Calculated properties

isolated Cu adatom on one Mo layer pseudomorphic with W(110) by transition-state theory on PBEsol with r2SCAN+rVV10's prefactor (remark: not checked against measurements; the added element's arrangement is assumed) -> jump rate per path along the easiest diffusion direction at 25 °C 3.4e+07 s⁻¹, jump rate per path along the easiest diffusion direction at 100 °C 2.6e+08 s⁻¹, jump rate per path along the easiest diffusion direction at 250 °C 2.7e+09 s⁻¹, jump rate per path along the easiest diffusion direction at 400 °C 9.9e+09 s⁻¹
lone Cu adatom on an Pd-doped Cu(111) surface (1/4 of top-layer sites substituted) by transition-state theory on PBEsol with r2SCAN+rVV10's prefactor (remark: not checked against measurements; the added element's arrangement is assumed) -> jump rate per path along the easiest diffusion direction at 25 °C 3.5e+09 s⁻¹, jump rate per path along the easiest diffusion direction at 100 °C 1.3e+10 s⁻¹, jump rate per path along the easiest diffusion direction at 250 °C 5.3e+10 s⁻¹
a single Ru adatom on Mo(110) with Ni in a quarter of its top layer by transition-state theory on RPBE with r2SCAN+rVV10's prefactor (remark: not checked against measurements; the added element's arrangement is assumed) -> jump rate per path along the easiest diffusion direction at 25 °C 3.1 s⁻¹, jump rate per path along the easiest diffusion direction at 100 °C 760 s⁻¹, jump rate per path along the easiest diffusion direction at 250 °C 400000 s⁻¹, jump rate per path along the easiest diffusion direction at 400 °C 1.3e+07 s⁻¹
single Cu adatom on the Ru(0001) surface whose outermost layer is one-quarter Ti by transition-state theory on RPBE with r2SCAN+rVV10's prefactor (remark: not checked against measurements; the added element's arrangement is assumed) -> jump rate per path along the easiest diffusion direction at 25 °C 3.5e+06 s⁻¹, jump rate per path along the easiest diffusion direction at 100 °C 5.2e+07 s⁻¹, jump rate per path along the easiest diffusion direction at 250 °C 1.1e+09 s⁻¹, jump rate per path along the easiest diffusion direction at 400 °C 6.1e+09 s⁻¹